Simulation summary

r2SCAN+rVV10 predicts that cubic ScPtSb(100) covered by orthorhombic AgCu2PS4(110) has a work of separation per unit area of 0.731 J/m², a smallest cross-interface atomic separation of 2.40 Å and an interface dipole of 0.0352 eV.

r2SCAN+rVV10 predicts that tetragonal WO3(001) covered by trigonal Sb2Te(0001) (remark: this method failed a lab check: work of separation) has a work of separation per unit area of 0.383 J/m².